trigonal calcium yttrium palladium phosphide (CaYPd2P2) (P-3m1, #164) by DFT (r2SCAN) => electric field gradient (EFG) Vzz at calcium nuclei -0.78 ×10²¹ V/m², quadrupole asymmetry parameter for calcium 0.00, Ca quadrupolar coupling constant CQ (absolute value) 0.772 MHz, highest Ca NQR frequency 0.165 MHz, electric field gradient (EFG) Vzz at yttrium nuclei -0.41 ×10²¹ V/m², quadrupole asymmetry parameter for yttrium 0.00